alpha-B (space group R-3m), -2% biaxial strain in the (0001) plane by optB86b-vdW -> computed bandgap energy 1.11 eV; vs experiment: unstrained B (phase not stated): band gap 1.55 eV (298 K)
lithium copper germanide Li₂CuGe (space group F4̄3m) by DFT (PBEsol) -> volumetric mass density 4.895 g/cm3, average nearest-neighbor distance 2.547 Å, cell length a 5.883 Å, mean distance d_avg of the 8 nearest atoms from the Ge site 2.547 Å
zinc-blende AlP (space group F4̄3m) by GLLB-SC -> computed min. direct gap 4.749 eV; vs experiment: smallest direct gap 3.6 eV (cubic, 4.2 K, at Γ point)
diamond (C), -1.6% biaxial strain in the (001) plane by GW (G₀W₀@PBE) -> computed bandgap energy 5.28 eV; vs experiment: unstrained C (diamond, Fd-3m): band gap 5.5 eV (300 K)